Simulation summary

[GGA-PBEsol] monoclinic zirconia: CBM effective mass = 1.41 m_e
[SOGGA] BaVNiAs2 (I-4m2, no. 119), spins parallel: net magnetic moment μ = 0.20 μB/atom
[r²SCAN] MgSiO3 post-perovskite (Cmcm), at 4.5 GPa: theoretical minimum direct band gap = 6.273 eV; vs experiment: MgSiO3 (enstatite, Pbca) at ambient pressure: band gap = 8.8 eV (300 K, normal-incidence specular reflectance)
[WC] RbGaP (C2/m, no. 12): E_f = -0.40 eV per atom
[LDA] Hf7W6O30 (P3, no. 143): E_f = -3.09 eV per atom
[GGA-PBEsol] LiRhSe2 (P-3m1, no. 164), at 4 GPa: volume = 16.5 A^3/atom
[WC] SrMg2Ir4Si4 (I-42m, no. 121), at 7.5 GPa: density of states N(E) averaged over approximately EF ± 0.4 eV = 0.374 states/eV per atom
[r²SCAN] TiRhCoGa (I-4m2): density of states N(E) averaged over approximately EF ± 0.4 eV = 0.328 states/eV per atom, largest on-site spin moment = 1.356 μ_B
[PET-OMat-S (machine-learned potential)] InGeBi (Cm) (remark: without LO-TO splitting): top zone-centre optical mode = 154 1/cm
[r2SCAN+rVV10] CoPtPdNi (P2/m): density of states N(E) averaged over approximately EF ± 0.2 eV = 0.790 states/eV per atom, average electron speed at the Fermi level = 3.749 10⁵ m/s, spin polarisation near the Fermi level = -62.24 %, largest on-site spin moment = 2.153 μ_B
[PET-OMat-S (machine-learned potential)] Co3RuAg6Cu6 (Pm), -0.5% uniaxial strain along [100]: E_strain = 0.141 meV atom⁻¹, uniaxial stress (tension positive) = -0.615 GPa
[r²SCAN] Sn4H8N2S2 (C2/c), +1% biaxial strain in the (001) plane: CBM effective mass = 0.68 m_e
[PET-OMat-S (machine-learned potential)] Hg3Zn4Te7 (R3m, no. 160), R3m order with 43% unlike pairs: E_f = -0.32 eV per atom
[GGA-PBE] CaCr2Ga9 (P6/mmm, no. 191): E_f = -0.12 eV per atom
[r2SCAN+rVV10] PtSnMoTe6 (P3m1): E_f = -0.16 eV per atom
[MACE-MPA-0 (machine-learned potential)] Ir3Co (I4/mmm, no. 139), +1% uniaxial strain along [001]: E_strain = 1.750 meV atom⁻¹, uniaxial stress (tension positive) = 4.111 GPa